Simulation summary

Q: What does scalar-relativistic r2SCAN give for an isolated pair of neutral Re and Ir atoms (lowest electronic state found, spin-unrestricted)?
A: The S² expectation value at an internuclear distance of 1 Å is 6.11, the S² expectation value at an internuclear distance of 1.1 Å is 6.01, the S² expectation value at an internuclear distance of 1.2 Å is 6.01, the S² expectation value at an internuclear distance of 1.3 Å is 2.01, the S² expectation value at an internuclear distance of 1.4 Å is 2.01 and the S² expectation value at an internuclear distance of 1.5 Å is 2.01.